galaxite (MnAl2O4), start: r²SCAN by spin-polarised G0W0@r²SCAN (with PBEsol+U's spin-orbit coupling added) -> QP gap Eg (G0W0/r2SCAN, with spin-orbit interaction) 5.31 eV, exchange splitting of the conduction band edge from G0W0 on top of r2SCAN including spin-orbit coupling 0.00 eV, position of the lowest empty d state relative to the CBM from r²SCAN-based G₀W₀ with spin-orbit coupling 1.62 eV
KNaNi2O4 (C2/m), start: r²SCAN by spin-polarised G0W0@r²SCAN (with PBE+U's spin-orbit coupling added) -> QP gap Eg (G0W0/r2SCAN, with spin-orbit interaction) 1.17 eV, exchange splitting of the conduction band edge from G0W0 on top of r2SCAN including spin-orbit coupling 0.00 eV, position of the lowest empty d state relative to the CBM from r²SCAN-based G₀W₀ with spin-orbit coupling 0.00 eV
cubic perovskite KVF3, start: r²SCAN by spin-polarised G0W0@r²SCAN (with PBE+U's spin-orbit coupling added) -> QP gap Eg (G0W0/r2SCAN, with spin-orbit interaction) 4.82 eV, exchange splitting of the conduction band edge from G0W0 on top of r2SCAN including spin-orbit coupling 0.00 eV, position of the lowest empty d state relative to the CBM from r²SCAN-based G₀W₀ with spin-orbit coupling 2.03 eV
ZnNiMnO4 (Imma), start: r²SCAN by spin-polarised G0W0@r²SCAN (with PBEsol+U's spin-orbit coupling added) -> QP gap Eg (G0W0/r2SCAN, with spin-orbit interaction) 1.33 eV, exchange splitting of the conduction band edge from G0W0 on top of r2SCAN including spin-orbit coupling 0.28 eV, position of the lowest empty d state relative to the CBM from r²SCAN-based G₀W₀ with spin-orbit coupling 0.00 eV
2H-BaMnO3 (P63/mmc), start: r²SCAN by spin-polarised G0W0@r²SCAN (with PBEsol+U's spin-orbit coupling added) -> QP gap Eg (G0W0/r2SCAN, with spin-orbit interaction) 3.93 eV, exchange splitting of the conduction band edge from G0W0 on top of r2SCAN including spin-orbit coupling 0.00 eV, position of the lowest empty d state relative to the CBM from r²SCAN-based G₀W₀ with spin-orbit coupling 0.00 eV
ilmenite-type CoMnO3, start: r²SCAN by spin-polarised G0W0@r²SCAN (with PBEsol+U's spin-orbit coupling added) -> QP gap Eg (G0W0/r2SCAN, with spin-orbit interaction) 0.99 eV, exchange splitting of the conduction band edge from G0W0 on top of r2SCAN including spin-orbit coupling 0.32 eV, position of the lowest empty d state relative to the CBM from r²SCAN-based G₀W₀ with spin-orbit coupling 0.00 eV
TiVMo2O6 (R3), start: r²SCAN by spin-polarised G0W0@r²SCAN (with PBEsol+U's spin-orbit coupling added) -> QP gap Eg (G0W0/r2SCAN, with spin-orbit interaction) 1.05 eV, exchange splitting of the conduction band edge from G0W0 on top of r2SCAN including spin-orbit coupling 0.25 eV, position of the lowest empty d state relative to the CBM from r²SCAN-based G₀W₀ with spin-orbit coupling 0.00 eV
AgMnF3 (I4/mcm), start: r²SCAN by spin-polarised G0W0@r²SCAN (with PBEsol+U's spin-orbit coupling added) -> QP gap Eg (G0W0/r2SCAN, with spin-orbit interaction) 2.98 eV, exchange splitting of the conduction band edge from G0W0 on top of r2SCAN including spin-orbit coupling 0.00 eV
CoCrO4 (Cmcm), start: r²SCAN by spin-polarised G0W0@r²SCAN (with PBEsol+U's spin-orbit coupling added) -> QP gap Eg (G0W0/r2SCAN, with spin-orbit interaction) 1.87 eV, exchange splitting of the conduction band edge from G0W0 on top of r2SCAN including spin-orbit coupling 0.00 eV, position of the lowest empty d state relative to the CBM from r²SCAN-based G₀W₀ with spin-orbit coupling 0.00 eV
CsFeO2 (Fd-3m), start: r²SCAN by spin-polarised G0W0@r²SCAN (with PBEsol+U's spin-orbit coupling added) -> QP gap Eg (G0W0/r2SCAN, with spin-orbit interaction) 4.30 eV, exchange splitting of the conduction band edge from G0W0 on top of r2SCAN including spin-orbit coupling 0.00 eV
ZnMn(CO3)2 (R-3), start: r²SCAN by spin-polarised G0W0@r²SCAN (with PBEsol+U's spin-orbit coupling added) -> QP gap Eg (G0W0/r2SCAN, with spin-orbit interaction) 5.96 eV, exchange splitting of the conduction band edge from G0W0 on top of r2SCAN including spin-orbit coupling 0.00 eV, position of the lowest empty d state relative to the CBM from r²SCAN-based G₀W₀ with spin-orbit coupling 0.60 eV
rocksalt MnO, start: r²SCAN by spin-polarised G0W0@r²SCAN (with PBEsol+U's spin-orbit coupling added) -> QP gap Eg (G0W0/r2SCAN, with spin-orbit interaction) 2.76 eV, exchange splitting of the conduction band edge from G0W0 on top of r2SCAN including spin-orbit coupling 0.00 eV, position of the lowest empty d state relative to the CBM from r²SCAN-based G₀W₀ with spin-orbit coupling 1.79 eV
MgVO2 (I41/amd), start: r²SCAN by spin-polarised G0W0@r²SCAN (with PBE+U's spin-orbit coupling added) -> QP gap Eg (G0W0/r2SCAN, with spin-orbit interaction) 2.63 eV, exchange splitting of the conduction band edge from G0W0 on top of r2SCAN including spin-orbit coupling 0.00 eV, position of the lowest empty d state relative to the CBM from r²SCAN-based G₀W₀ with spin-orbit coupling 0.69 eV
CuMn(CO3)2 (P-1), start: r²SCAN by spin-polarised G0W0@r²SCAN (with PBE+U's spin-orbit coupling added) -> QP gap Eg (G0W0/r2SCAN, with spin-orbit interaction) 2.05 eV, exchange splitting of the conduction band edge from G0W0 on top of r2SCAN including spin-orbit coupling 2.88 eV, position of the lowest empty d state relative to the CBM from r²SCAN-based G₀W₀ with spin-orbit coupling 0.00 eV